First-principles data

optB88-vdW on rev-vdW-DF2 geometries predicts that an ordered monolayer of the phosphonic acid C12H24F3O3P (R-PO(OH)2 → RPO3H* + ½ H2, R = 12,12,12-trifluorododecyl) on unmodified tantalum (110) (3.26 molecules/nm², 1 per cell) (remark: this kind of calculation missed its lab check; such changes were mostly too negative; noisy by about 0.05 eV) has a work function shift relative to the uncoated surface of -1.83 eV. PBEsol on HSE06 geometries gives the Mg_Al–Li_Al complex in wurtzite aluminum nitride (charge -1, spin 1, about Cs symmetry, nucleus: Al with 4 N at 1.84 to 1.90 Å, 3.87 Å from the atom with the most spin, mean of 2 alike) a ²⁷Al quadrupolar coupling constant of 4.77 MHz and an integrated spin magnetization in the atom's Voronoi volume of 0.000 electrons. r2SCAN meta-GGA predicts that Cr_i in Zr (zirconium) (#194) has an atomic magnetic moment of chromium of 1.34 μ_B, a relaxation volume of 13.6 Å3 and a d_min(Cr-Zr) of 2.26 Å. r2SCAN meta-GGA predicts that a regular Si-O bond near the interface of SiO2 on the polar faces of Al0.25Ga0.75N (1.6 Å into the amorphous SiO2 from interface 1, the metal face, (0001), of Al0.25Ga0.75N against SiO2, total charge 0, reaction: Si-O + H2O → Si-OH + H-O) (remark: one path at one site in one model; may include a change elsewhere in the stack; not checked against measurements) has a ΔEIS vs. neutral site + H2O(g) of -1.26 eV, an energy of the transition state with respect to the neutral site plus free H2O of 0.57 eV and an EFS relative to neutral site + H2O(g) of -2.48 eV. r2SCAN+rVV10 predicts that the band of the O-H stretch of weakly hydrogen-bonded OH bonded to Si (one mode per cell) at the reacting site after the step O-H* + HfCl4 → O-HfCl3* + HCl on α-quartz SiO2(0001) with 9.7 geminal SiOH/nm² (supercell cross-section 1.4 nm²) (remark: such values missed their lab check in r2SCAN+rVV10; the product may have lower forms) has a harmonic frequency of 3738 cm^-1 and a harmonic frequency of the deuterated isotopologue (D replacing H) of 2723 cm^-1. rev-vdW-DF2//r2SCAN+rVV10 gives the reaction Ga(acac)* + F* + Hacac(g) → Ga(acac)2* + HF(g) at a top Ga atom (originally bonded to 6 F) on hexacoordinate site on the (01-12) face of GaF3 (2.01 nm^2 surface supercell) (remark: not checked against measurements; a state may be metastable) a ligand-uptake reaction energy of -0.18 eV. r2SCAN meta-GGA gives an In atom (bonded to 6 O; 3.64 Å from the defect) at an O vacancy holding two H (charge +2; as one H on metal and a hydroxyl; the missing O was bonded to 2 In and 1 Ga; nearest metals Ga at 1.7 Å, In at 2.3 Å, In at 2.9 Å, In at 3.3 Å and Zn at 3.4 Å) in non-crystalline In–Ga–Zn oxide with [In]:[Ga]:[Zn] = 3:1:1 (remark: not checked against measurements; a learned potential made the glass; includes a lasting rearrangement of the glass; without the cell's charged background, about 0.2 eV higher per unit of positive charge; with the core hole its sign may differ) an In 1s binding energy shift in the initial-state approximation, relative to the In mean in the pristine film of -0.20 eV and an In 1s binding energy shift without final-state effects, relative to the same atom in the absence of the defect of 0.13 eV. HSE06 on r2SCAN geometries gives an O atom (bonded to 2 In and 2 Ga at 1.96 to 2.26 Å) in amorphous indium gallium oxide with an atomic In:Ga ratio of 3:1 (quenched structure 5, no defects) (remark: such values missed their lab check; a learned potential made the glass; the sign means little, as η is near 1) a nuclear quadrupole coupling constant C_Q of ¹⁷O of -2.80 MHz.